Computed values

At the DFT (LDA) level, Mg2GeO4 in I-42d (remark: doubtful: it includes the strain energy of another functional's geometry) shows an energy of formation of -2.57 eV/atom.

According to HSEsol, a sheet of ZnCl2 (+1.5% biaxial strain in its plane) has an electron affinity of 2.75 eV.

At the DFT-HSE06 level, PbMo3Nb3Ge in R3 (+1% uniaxial strain parallel to [0001]) shows a theoretical band gap of 0.00 eV.

At the DFT-r2SCAN level, ScLaCd6 in P4/mmm shows a density of 7.728 g/cm³, a mean distance to the nearest neighbour of 3.062 Å, a lattice constant a of 5.029 Å, a lattice constant c of 7.292 Å and a mean distance from the Cd site to its first shell of neighbours of 3.292 Å.

According to DFT-r2SCAN, Sn3ZnPt4Ce2 in P-4m2 has a density of states within about 0.2 eV of the Fermi level of 0.597 states/eV per atom, a spin polarisation near the Fermi level of 12.14 % and a largest spin moment on one atom of 0.953 μB.

According to DFT-r2SCAN, Zn3Hg2SnSe6 in C2 has a lattice constant a of 6.846 Å, a lattice constant b of 11.81 Å, a lattice constant c of 6.830 Å, a density of 7.577 g/cm³, a mean distance to the nearest neighbour of 2.672 Å and a β of the conventional cell of 109.1 °.

According to optB88-vdW, Y2CS in R-3m has a volume of 18.9 Å³/atom.

At the DD-r²SCANH level, Pb2BaTe3 in P-3m1 ((0001) in-plane biaxial strain of +0.5%) shows a theoretical smallest direct gap of 1.831 eV and a median energy of the optical transitions of 3.453 eV.

According to DFT-r2SCAN, ordered Cd0.5Zn0.5O in I41/amd (at 2.5 GPa) has a change in volume of -1.460 %.

At the DFT-PBEsol level, SnAu2Te3 in Cmc21 shows a volume of 31.8 Å³/atom.

According to DFT-r2SCAN, Mn3VSe6 in R-3 has a density of states within about 0.2 eV of the Fermi level of 0.489 states/eV per atom, a spin polarisation near the Fermi level of 99.98 % and a largest spin moment on one atom of 4.127 μB.

At the DFT-PBEsol level, ordered Sn3Te0.5Se0.5 in Pmm2 ((010) in-plane biaxial strain of +0.8%) (remark: doubtful) shows a density of states within about 0.4 eV of the Fermi level of 0.414 states/eV per atom and an energy relative to the unstrained cell of 1.122 meV/atom.